Simulation summary

At the r2SCAN meta-GGA level, an In atom (bonded to 7 O; to 6 O without the defect; 3.88 Å from the defect) at an O vacancy (charge +2; the missing O was bonded to 3 In and 1 Zn; nearest metals In at 2.1 Å, In at 2.4 Å, In at 2.7 Å, Zn at 2.8 Å and Zn at 3.4 Å) in amorphous In-Ga-Zn-O (In:Ga:Zn = 2:1:3) (remark: not checked against measurements; a learned potential made the glass; includes a lasting rearrangement of the glass; without the cell's charged background, about 0.2 eV higher per unit of positive charge; with the core hole its sign may differ) shows an initial-state In 1s binding-energy shift (relative to its element's mean in the defect-free film) of -0.11 eV and an initial-state In 1s binding-energy shift (relative to the same atom without the defect) of 0.12 eV.
According to HSE06 hybrid DFT, interstitial H near the interface of Al2O3 on Al0.25Ga0.75N(0001) (5.0 Å into the Al0.25Ga0.75N from interface 2, the N face, (000-1), of Al0.25Ga0.75N against Al2O3, bonded to 1 N at charge +1, bonded to 2 Al + 1 Ga at charge -1) (remark: one site in one model) has a net spin moment (charge state -1) of 0.00 μB, a length of the H atom's shortest bond, to Al (charge state -1) of 1.747 Å and an intrinsic atomic orbital (IAO) charge of the H atom (charge state -1) of -0.29 e.
At the optB88-vdW//rev-vdW-DF2 level, SiH4 adsorbed on Si-terminated TaSi2(10-12) precovered with 15.7 F per nm² (1.53 nm² cell) (remark: the same calculation in rev-vdW-DF2 missed its lab check on clean surfaces; the surface itself rearranges; the layer rearranges into a lower form than its reference; an adsorbed state may be short-lived; it may split as it lands; the layer has a lower arrangement that the search missed; the search may have missed a lower arrangement of the layer; may include a further rebuilding of the surface; the clean surface was searched harder than the layer; it binds differently on the clean surface) shows a change in adsorption energy from the clean surface (positive if weaker) of 0.30 eV.
According to GGA-PBEsol, diffusion of the pair of substitutional As and a vacancy on Si sites along the (113) twin boundary in C54 TiSi2 (lattice parameters labelled so that a < b < c) (remark: not checked against measurements) has a segregation energy from the same defect in bulk TiSi2 (negative if bound) of -1.96 eV.
At the harmonic transition-state theory on r²SCAN+rVV10//rev-vdW-DF2 level, adsorbed (CH3)2NNH2 → adsorbed CH3N(CH2)NH2 + adsorbed H on Ir(111) bearing 2.5 Me-amd ligands per nm² (1.61 nm² cell, Me-amd: N,N'-dimethylacetamidinate) (remark: the same calculation in rev-vdW-DF2 missed its lab check on clean surfaces' barriers; any barrier to entering the layer is left out; may be too fast, as any rise to the separated fragments isn't counted) shows a log10 of the reaction probability per collision from the gas (300 °C, if the layer doesn't block it) of -0.4.
At the RPBE on rescaled r²SCAN geometries level, a freestanding 0.79 nm (10-10) film of niobium disilicide [No. 180] (11 atomic planes thick, silicon outermost on each side, initially 0.66 Å from the silicon plane beneath, conduction along [0001] at 300 K) (remark: not checked against measurements) shows a ballistic conductance per width (Fermi level shifted by -0.2 eV) of 4.68 G₀/nm, a ballistic conductance per width (Fermi level shifted by -0.1 eV) of 3.58 G₀/nm, a ballistic conductance per width (Fermi level shifted by +0.1 eV) of 3.52 G₀/nm and a ballistic conductance per width (Fermi level shifted by +0.2 eV) of 3.24 G₀/nm.
According to binary-encounter-Bethe (BEB) theory on G0W0 levels//ωB97X-D3(BJ), gaseous MoF5(NHtBu) (name: (tert-butylamido)pentafluoromolybdenum) (remark: not checked against measurements) has a peak total electron-impact ionization cross section of 22.9 Å² and an electron energy at the peak of the ionization cross section of 94 eV.
At the rev-vdW-DF2 level, the reaction Al(dmap)Cl2* → Al(dmap)Cl* + Cl* on Al/Cu-terminated θ-CuAl2(101) (dmap: 1-dimethylamino-2-propoxide) (remark: this method missed its lab check) shows an activation barrier from the adsorbed reactant of 0.36 eV and an energy of the transition state relative to the gas-phase reactant of -1.32 eV.
At the one-shot HSE06 on r²SCAN+rVV10 orbitals and geometries level, a freestanding HfO2 membrane with (111) faces and 6 cation layers, derived from the polar oIII polymorph (Pca2_1) (polar axis c, with 1 × (OH⁻ added on the positive face and H⁺ added on the negative face), doped with 1 Al for Hf and 1 interstitial H per 45 Å² cell, dopants in the outermost cation layer at the polarization's negative face) (remark: not checked against measurements; includes a lasting rearrangement of the host; sensitive to the arrangement of H; the k-mesh can miss a band edge) shows an ionisation energy (polarization's positive face) of 7.28 eV, an ionisation energy (polarization's negative face) of 7.48 eV, an electron affinity (polarization's positive face) of 1.71 eV, an electron affinity (polarization's negative face) of 1.91 eV and a calculated band gap (counting any surface states) of 5.6 eV.
According to RPBE//rev-vdW-DF2, the dissociation of adsorbed Al(N(CH3)3) into adsorbed Al and adsorbed N(CH3)3 on the Al-terminated NiAl(100) surface has an activation barrier from the adsorbed reactant of 0.80 eV.
At the r2SCAN meta-GGA level, interstitial chlorine diffusion in tantalum diboride [No. 191] (Cl adjacent to 2 B at the highest saddle of the three-dimensional diffusion path, with host B shifted out of lattice positions) (remark: the real crystal is probably full of vacancies, unlike this ideal one) shows a vibrational energy ħω of Cl in the fixed host (lower of two modes across the path) of 60 meV and a vibrational energy ħω of Cl in the fixed host (higher of two modes across the path) of 77 meV.
According to CCSD(T)//ωB97X-D3(BJ), the gas-phase dissociative ionization e⁻ + Zr(GeH3)Cl3 → ZrCl3⁺ + GeH3 + 2 e⁻ (remark: not checked against measurements) has a thermochemical threshold energy at 0 K of 10.25 eV.
According to DFT-LDA, monoclinic P21/c ZrO2 co-doped with La (6.25%) and Ta (6.25%) on the cation sublattice (epitaxially strained to the (001) plane of the polar phase at +2% biaxial strain, in its own lowest-energy orientation, single Zr28La2Ta2O64 SQS) (remark: not checked against measurements) has an energy relative to the polar Pca21 film of -52.1 meV per formula unit.
According to r2SCAN meta-GGA, a Si vacancy with added 4 H near the interface of SiO2 on Si0.75Ge0.25(001) strained to Si (3.5 Å into the Si0.75Ge0.25 from interface 1) (remark: one site in one model; a nearby site is lower; a lower state of another sort isn't counted; includes a wider rearrangement of the stack; not checked against measurements) has a binding energy (positive if bound) relative to 4 free H atoms (charge 0 before and after) of 12.06 eV, a binding energy (positive if bound) relative to 4 free H atoms (Fermi level at the VBM of Si0.75Ge0.25) of 12.06 eV and a binding energy (positive if bound) relative to 4 free H atoms (Fermi level at mid-gap of Si0.75Ge0.25) of 12.01 eV.
At the r²SCAN+rVV10 level, the clean SrO-terminated tetragonal SrTiO3(001) surface after substitution of 7.4 O nm⁻² by 2 Cl each (surface area of 1.21 nm² per cell) (remark: a rebuilt layer, which a real surface needn't reach) shows a highest occupied level of the slab's upper half (relative to vacuum) of -7.68 eV and a lowest unoccupied level of the slab's upper half (relative to vacuum) of -5.30 eV.
According to r²SCAN+rVV10, the band of the umbrella of CH3 bonded to C (mixed with the wag of CH2 bonded to C and N; one mode per cell) at the reacting site after the step N-Hf(NH2)(NEtMe)2* + NH3 → N-Hf(NH2)2(NEtMe)* + HNEtMe (earlier: Hf(NEtMe)4 binds at N-H and loses NEtMe as HNEtMe, then NH3 replaces the grafted group's NEtMe with NH2, releasing HNEtMe) on β-Si3N4(0001) with 6.0 NH2/nm² and 6.0 NH/nm² (in-plane cell area of 1.5 nm²) (remark: not checked against measurements; the product may have lower forms) has an infrared intensity (per cell, field normal to the surface) of 0.4 km/mol.
According to RPBE//rev-vdW-DF2, RuCl4 adsorbed on Ru(0001) already carrying 4.9 C2H5 adsorbates per square nanometre (in-plane cell area 1.02 nm²) (remark: the same calculation in rev-vdW-DF2 missed its lab check on clean surfaces; the layer rearranges into a higher form than its reference, and a lower one may exist; the layer has a lower arrangement that the search missed; the search may have missed a lower arrangement of the layer) has an adsorption energy (negative if bound) of -1.24 eV.
At the r²SCAN-D4/SMD//B3LYP-D4 level, Si–N bond cleavage by aqueous OH⁻ in the silicon nitride cluster model Si(NH2)2(OH)-NHSiH3 (6 additional explicit water molecules, 1 M etchant, associative mechanism) (remark: this method missed its lab check) shows a Gibbs energy of the reactant complex relative to the separated reactants (25 °C) of -9.8 kJ/mol, a Gibbs energy of the first transition state relative to the separated reactants (Si-O forms and H transfer, 25 °C) of 46.5 kJ/mol, a Gibbs energy of the first intermediate relative to the separated reactants (adduct, 25 °C) of 12.1 kJ/mol, a Gibbs energy of the second transition state relative to the separated reactants (H transfer, 25 °C) of 26.8 kJ/mol, a Gibbs energy of the second intermediate relative to the separated reactants (adduct, 25 °C) of -6.2 kJ/mol and a Gibbs energy of the third intermediate relative to the separated reactants (adduct, 25 °C) of -11.8 kJ/mol.
At the RPBE on r²SCAN geometries level, magnesium interstitial in amorphous Ru70Ta30 (starting positions at the largest voids, after relaxation, mean over sites) (remark: the same calculation in r2SCAN missed its lab check; a learned potential made the glass; other atoms move most in some hops; some hops don't start from their lowest state; single hops understate the barrier to diffusion) shows a barrier of the easiest single hop of 1.69 eV.
At the r²SCAN ΔSCF level, an O atom (neighbours In at 2.12 Å (which has 6 O), In at 2.14 Å (3 O), In at 2.15 Å (6 O); 2.67 Å from the defect) at an O vacancy holding two H (charge 0; as two H on metals; the missing O was bonded to 3 In; nearest metals In at 2.2 Å, In at 2.3 Å, In at 2.4 Å, In at 3.2 Å and In at 3.2 Å) in amorphous In2O3 (remark: not checked against measurements; a learned potential made the glass) shows a core-level O 1s binding-energy shift (relative to its element's mean in the defect-free film) of -0.23 eV.
According to GGA-PBEsol, the band of the C-H stretch of CH3 bonded to N (one mode per cell) at the reacting site after the step O-H* + HfCp(NMe2)3 → O-Hf(NMe2)3* + CpH on (101) surface of α-cristobalite SiO2 with 4.9 Q³ silanols/nm² (in-plane cell area of 1.6 nm²) (remark: the product may have lower forms) has a mean length of the stretching bonds of 1.100 Å.
At the LAK with a full core hole on r²SCAN geometries level, an O atom (neighbours Ga at 1.88 Å (which has 4 O), Ga at 1.91 Å (5 O), Ga at 2.07 Å (5 O)) in amorphous In-Ga oxide (In:Ga = 1:5) (defect-free, quenched sample 3, 1 eV broadening, energy scale calibrated to ZnO's measured peak) (remark: not checked against measurements; a learned potential made the glass) shows a peak cross-section of the O K-edge absorption (1st of 3 peaks) of 1.36 Mb, a peak cross-section of the O K-edge absorption (2nd of 3 peaks) of 0.71 Mb and a peak cross-section of the O K-edge absorption (3rd of 3 peaks) of 0.41 Mb.
According to optB88-vdW//rev-vdW-DF2, SiHCl3* → SiHCl2* + Cl* on the Si-terminated CoSi2(111) surface with 1.8 PF3/nm² preadsorbed (in-plane cell area 1.12 nm²) (remark: not checked against measurements) has a reaction energy (each species adsorbed separately) of -0.48 eV.
According to r²SCAN+rVV10, one triplet O2 molecule in Al2O3 in non-crystalline form (at the top of the barrier in one periodic cell's bottleneck, closest contact 2.02 Å between O of the gas and Al of the glass, opening centred 1.63 Å from the nearest atom of the undisturbed structure) (remark: a learned potential made the glass; bonds of the glass change; the search can miss sites where the gas takes an electron or reacts; for the intact gas, which may also react with the glass; what the saddle joins is unconfirmed; the gas is partly an ion, which semilocal DFT favours; some of the gas's spin passes to the glass; the barrier is only a lower bound for its path; a lower path may be missing; the top is approximate, as no saddle converged) has a harmonic wavenumber of the guest with the glass held still (highest mode) of 1330 cm-1, a harmonic wavenumber of the guest with the glass held still (2nd highest mode) of 450 cm-1, a harmonic wavenumber of the guest with the glass held still (3rd highest mode) of 370 cm-1, a harmonic wavenumber of the guest with the glass held still (4th highest mode) of 320 cm-1 and a harmonic wavenumber of the guest with the glass held still (5th highest mode) of 230 cm-1.
At the r2SCAN meta-GGA level, interstitial V at the 30° Shockley partial in Si [Fd-3m] (Burgers vector 1/6⟨112⟩, line along ⟨110⟩, glide plane (111), core structure: glide set, with its core atoms paired along the line, one defect per 15.4 Å of line) (remark: this method missed its lab check) shows a binding energy to the dislocation (positive if they attract, Fermi level 0.14 eV above the valence band) of 0.16 eV and a binding energy to the dislocation (positive if they attract, Fermi level 0.73 eV above the valence band) of 0.16 eV.
At the r2SCAN meta-GGA level, polar orthorhombic (Pca21) HfO2 with N on 3.12% of the anion sites and F on 3.12% of the anion sites (stress-free, Hf32O60N2F2 cell, uniform polarization reversal through the tetragonal structure) (remark: the same calculation in r2SCAN+rVV10 missed its lab check; the tetragonal structure is distorted; real films switch at far lower fields) shows an intrinsic coercive field from the path's steepest slope (forward) of 18.9 MV/cm and an intrinsic coercive field from the path's steepest slope (backward) of 19.0 MV/cm.
According to GGA-PBEsol, anti-site disordering in Zr-Al compound Zr3Al [No. 221] (degree of long-range order η = 0.00, 1 for perfect order, 0 for a random alloy) (remark: a cell changed shape, which a film might not allow) has a density of states at the Fermi level of 1.1 states/(eV atom) and an energy above the perfect crystal of 0.147 eV/atom.
At the RPBE//rev-vdW-DF2 level, the reaction NiCl2* → NiCl* + Cl* on Ni-terminated δ-Ni2Si(100) (axes b < a < c) precovered with 7.6 CH3 per nm² (in-plane cell area 1.05 nm²) (remark: the saddle has no imaginary mode on a rigid slab; the layer rearranges into a higher form than its reference, and a lower one may exist; the search may have missed a lower arrangement of the layer) shows an energy of the transition state relative to the gas-phase reactant of 0.64 eV and an energy of the transition state less that on the clean surface, both relative to the gas of 3.16 eV.
At the HSE06-D3(BJ)//r²SCAN+rVV10 level, the etch step (*Ge)GeF3 + *Ge-F → *Ge + *Ge + GeF4(g) (GeF4 leaving, with a neighbour's F; once the site has reacted with 2 F2) on 2×1-reconstructed Si0.5Ge0.5(100) surface, one F per dimer atom (surface area of 1.22 nm² per cell) (remark: not checked against measurements; one random arrangement of the alloy) shows a reaction energy (to the adsorbed products, before desorption) of 1.03 eV.
At the r2SCAN meta-GGA level, a Zn atom (with a share of the trapped electrons; neighbours O at 2.01, 2.02, 2.10 and 2.45 Å; nearest metal Zn at 2.61 Å; 1.61 Å from the defect) at an O vacancy (charge 0; the missing O was bonded to 4 Zn; nearest metals Zn at 1.5 Å, Zn at 1.6 Å, Zn at 1.9 Å, Zn at 2.2 Å and Zn at 3.1 Å) in amorphous Ga-Zn oxide (Ga:Zn = 1:2) (remark: not checked against measurements; a learned potential made the glass; with the core hole its sign may differ) shows an initial-state Zn 1s binding-energy shift (relative to its element's mean in the defect-free film) of 0.90 eV and an initial-state Zn 1s binding-energy shift (relative to the same atom without the defect) of 1.13 eV.
At the r²SCAN ΔSCF on r²SCAN+rVV10 geometries level, a C atom (in C12H29N3Ta; bonded to N and 3 C) of the adsorbed product of the step O-H* + Ta(NtBu)(NEt2)3 → O-Ta(NtBu)(NEt2)2* + HNEt2 on surface-hydroxylated m-ZrO2(-111) (4.5 OH_br/nm²) (adsorbate coverage of 0.75 per nm²) (remark: its lab check passed, but had no case like this; the product may have lower forms) shows a core-level C 1s binding energy (from the vacuum level of the adsorbate-free surface, calibrated to one measured line) of 290.29 eV.
At the LAK with a full core hole on r²SCAN geometries level, the mean spectrum of 8 random O atoms in amorphous In-Ga-Zn-O (In:Ga:Zn = 1:3:6) (quenched structure 6, no defects, broadening of 1 eV, energy axis shifted so the ZnO peak matches experiment) (remark: not checked against measurements; a learned potential made the glass) shows a peak cross-section of the O K-edge absorption (the only peak) of 0.99 Mb.